Simulation summary

vdW-DF-cx gives Al4SeS3Cl4 [P1] (remark: doubtful: it includes the strain energy of another functional's geometry) a mixing energy relative to AlSCl and AlSeCl in the C2/m structure of 1.774 meV/atom.

PET-OMAD-S (machine-learned potential) predicts that Lu$_{2}$AuCuGe$_{2}$ [P3m1] has a min. optical phonon freq. at Γ (imag. as negative) of 82.26 cm-1.

DFT-PBEsol predicts that CaVNiAs$_{2}$ [I-4m2] (on the lattice of SrVNiAs2) has a density of electronic states g(E) within roughly 0.2 eV on either side of the Fermi level of 0.559 states/eV per atom, a spin polarization near the Fermi level of 59.84 % and a largest single-site spin moment (m$_{max}$) of 1.055 Bohr magnetons.

DFT-r2SCAN gives MgSn$_{5}$ [P-62m] (+2.25% uniaxial strain along [0001]) (remark: without LO-TO splitting) a highest Γ-point phonon frequency of 143 cm-1.